We ran scalar-relativistic r²SCAN on a two-atom system of uncharged Ga and Rb in free space (interaction energy as a fraction of the bare internuclear repulsion, lowest state identified) (remark: not checked against measurements) and found that its screening function at r = 0.25 Å is 0.176, its screening function at r = 0.3 Å is 0.136, its screening function at r = 0.35 Å is 0.106, its screening function at r = 0.4 Å is 0.0847, its screening function at r = 0.45 Å is 0.0680 and its screening function at r = 0.5 Å is 0.0553.
We ran scalar-relativistic r²SCAN on a two-atom system of uncharged O and Ga in free space (interaction energy as a fraction of the bare internuclear repulsion, lowest state identified) (remark: not checked against measurements) and found that its screening function at r = 1.5 Å is -0.00156.